Computed values

compound, space group, system, theory, remark, result, expt.
Sn5Ge2Si5, P3m1, "neutral Si on the Ge site (site 2 of 2), supercell size: 36 atoms", r²SCAN, -, average outward movement of the atoms coordinating the defect site -0.036 Å; displacement d_max of the most displaced host atom 0.039 Å, -
Ti3ZrC2, P-3m1, "N substituting for C (next to 6 Ti), 1 out of 12", HSE, -, electronic DOS in a window of about ±0.4 eV centered on the Fermi energy 0.533 states/eV per atom, -
La2Mg2Sb2N, I4/mmm, -, PET-OMAD-S (machine-learned potential), -, enthalpy of formation -1.01 eV per atom, -
In5Ag, P4/mmm, "Cd substituting for In (site 3 of 3), 1 out of 20", vdW-DF2, -, electronic DOS in a window of about ±0.4 eV centered on the Fermi energy 0.444 states/eV per atom, -
TlMgCsCl6, P312, "S substituting for Cl, 1 out of 18", r2SCAN+D3(BJ)-ATM, -, total magnetization of the cell 1 μ_B; largest local spin magnetic moment μ_spin 0.728 μ_B, -
(0001)-oriented Al3Zn4 surface, P63/m, 9.2 Å thick film, HSEsol, doubtful: it includes the strain energy of another functional's geometry, surface energy σ 0.63 J m-2, -
Hf2As, P31m, "Pb substituting for As (site 1 of 2), 1 out of 9", MACE-MPA-0 (machine-learned potential), -, substitution energy 3.58 eV, -
AlCu2Co2, I4/mmm, -, r²SCAN, doubtful: it relaxed to a cell whose proportions differ from the given one's by over 8%, elastic constant C13 152.9 GPa; elastic constant C33 158.2 GPa; elastic constant C44 139.8 GPa; largest local spin magnetic moment μ_spin 1.594 μ_B; orbital moment m_orb of the most strongly magnetic element 0.063 μ_B; Hill-averaged Poisson ratio 0.340, -
RhTiAs, -, "film with its surfaces parallel to the (110) planes, film thickness ~8 Å, plane indexed on the ordered lattice, Sb replacing the outermost As atoms", LDA, doubtful, work function φ 4.54 eV, -
Ti3Nb2Ru5, P4/mmm, "(110) surface, 8.7 Å film", r²SCAN, -, mean nearest-neighbour distance 2.600 Å; film thickness measured between the outermost atomic centers 6.858 Å; shortest interatomic distance 2.494 Å, -
Cu3Zn, I4/mmm, -, r²SCAN, -, lattice parameter a 3.633 Å; unit cell dimension c 7.221 Å, -
(100)-oriented cristobalite-type GeO2 surface, P41212, 5.0 Å thick film, r2SCAN+rVV10, -, calculated VBM–CBM gap 4.30 eV, "bulk GeO2 (rutile, P42/mnm): optical gap = 5.35 eV (direct-allowed transition)"
AlGaBN3, P21, "neutral Al vacancy, supercell size: 36 atoms", r²SCAN, -, average outward movement of the atoms coordinating the defect site 0.181 Å; displacement d_max of the most displaced host atom 0.216 Å, -
AlGa2Ni3, P-3m1, -, LDA, -, calculated VBM–CBM gap 0.00 eV, -
Zr2MnCu, P4/mmm, -, HSE, -, electronic DOS in a window of about ±0.4 eV centered on the Fermi energy 0.620 states/eV per atom, -
NiBa2F6, P-3m1, -, rev-vdW-DF2+SOC, -, calculated VBM–CBM gap 1.69 eV, -
LaZrSi, P4/nmm, -, GGA-PBEsol, -, V/N 24.0 Å³ per atom, -
(001)-oriented Au3O4 surface, P21/c, 8.1 Å thick film, HSE, doubtful: it includes the strain energy of another functional's geometry, surface energy σ 1.25 J m-2, -
HfTiPt2Se8, P2/m, "neutral Se vacancy (site 2 of 4), 24-atom cell", r2SCAN+D3(BJ), -, electronic DOS in a window of about ±0.4 eV centered on the Fermi energy 0.292 states/eV per atom, -
(100)-oriented BiSn4In10 surface, I4/m, 11.2 Å thick film, GGA-PBEsol, -, surface energy σ 0.41 J m-2, -
Rh4BaSO7, R-3m, pair in the far arrangement, PBE0, doubtful: it includes the strain energy of another functional's geometry, pair association energy (negative favors association) -0.055 eV, -
Ba8Te2SeSI4, Immm, -, PET-OMAD-S (machine-learned potential), -, Voigt–Reuss–Hill shear modulus 15.59 GPa; Young's modulus E in the Hill approximation 40.36 GPa; highest zone-center phonon frequency of the computed cell 161.3 cm^-1; mixing enthalpy with respect to Cmmm Ba4TeSI2 and Cmmm Ba4TeSeI2 0.500 meV atom⁻¹; Hill-averaged Poisson ratio 0.294; polycrystalline longitudinal elastic wave velocity vl 3.156 km/s, -
Al3BP4, Cm, -, r²SCAN, -, crystallographic density Dx 2.470 g cm⁻³; mean nearest-neighbour distance 2.179 Å; lattice parameter a 12.32 Å; lattice parameter b 3.684 Å; unit cell dimension c 6.478 Å; β (conventional cell) 99.39 degrees, -
Al3Cu2Co, P3m1, -, EAM (force field), doubtful: it relaxed to a cell whose proportions differ from the given one's by over 8%, bulk modulus 91 GPa, -
(100)-oriented Zn2CuAu surface, Pmmn, 11.0 Å thick film, MVS, -, electronic DOS in a window of about ±0.2 eV centered on the Fermi energy 0.312 states/eV per atom, -
Sc4Ag2ZnAl, R-3m, -, LDA, -, electronic DOS in a window of about ±0.4 eV centered on the Fermi energy 0.991 states/eV per atom, -
GeBi2Te4, R-3m, -, vdW-DF3-opt1, -, calculated largest energy gap near the Fermi level 0.491 eV; calculated ε(lowest unoccupied) − ε(highest occupied) 0.491 eV, band gap = 0.23 eV
ZnTl2F4, I4/mmm, -, GGA-PBEsol, -, reciprocal of the direction-averaged inverse hole effective mass 1.595 m_0; elastic constant C11 75.95 GPa; elastic constant C12 31.74 GPa; elastic constant C13 30.75 GPa; elastic constant C33 60.32 GPa, -
La2PdAgGe2, P-6m2, "(11-20) surface, 11.0 Å film", r2SCAN+D3(BJ)+SOC, doubtful: it includes the strain energy of another functional's geometry, surface energy σ 1.45 J m-2, -
GaAl3In2P4As2, C2, -, LDA, -, effective mass of electrons 0.10 m_0, -
Ir5MnMg2B2, P4/mbm, "neutral Ir on the Mn site, supercell size: 40 atoms", MS-B86bl, not the ground state, electronic DOS in a window of about ±0.4 eV centered on the Fermi energy 0.397 states/eV per atom; near-EF spin polarization 30.41 %; total magnetization of the cell 8.65 μ_B; largest local spin magnetic moment μ_spin 3.208 μ_B, -
ZrHf2Al4C6, R3m, "Si substituting for C (site 2 of 6), 1 out of 24", vdW-DF3-opt1, doubtful: it includes the strain energy of another functional's geometry, substitution energy 3.17 eV, -